Simulation summary

Q: What does HISS give for a (100) film of YAuCuSi2 (about 10 Å thick, with Pd for the outermost Au)?
A: The calculated band gap is 0.0 eV.

Q: What does PET-OMat-S+D3(BJ) (machine-learned potential) give for Be₆SeS₅ [P31m, #157]?
A: The energy of formation is -1.0 eV/atom.

Task: estimate the MACE-MPA-0 (machine-learned potential) result for HfNi6Zn [P-6m2].
Answer: energy of formation -0.3 eV/atom

Q: What does r2SCAN+SOC give for the neutral gallium self-interstitial (Gaᵢ) in ordered In₀.₂₅Ga₀.₇₅P₀.₇₅Sb₀.₂₅ [Pmm2, #25] (32 atoms per supercell, pure elements as reference)?
A: The defect formation energy is 3.1 eV.

Task: estimate the optB88-vdW result for magnesium-site tin (SnMg) in MgO [Fm-3m, #225] (1 of 16 replaced) (remark: doubtful: it includes the strain energy of another functional's geometry).
Answer: substitution energy 6.3 eV

Q: What does MS-B86bl give for oxygen-site selenium (Se_O) (next to 3 V) in V₂CaO₅ [P2₁/m, #11] (1 of 20 replaced)?
A: The net spin moment of the cell is 0.004 μB and the largest spin moment on one atom is 0.999 μB.

Task: estimate the PET-MAD-S 1.6 (machine-learned potential) result for a (010)-oriented LiP surface [P2₁/c, #14] (d_slab = 4.9 Å).
Answer: surface energy 0.6 J/m2

Task: estimate the PET-OMat-S (machine-learned potential) result for BiSnIn [F-43m, #216].
Answer: longitudinal speed of sound in a polycrystal 2.765 km/s, transverse speed of sound in a polycrystal 1.167 km/s and elastic Debye temperature 120.2 K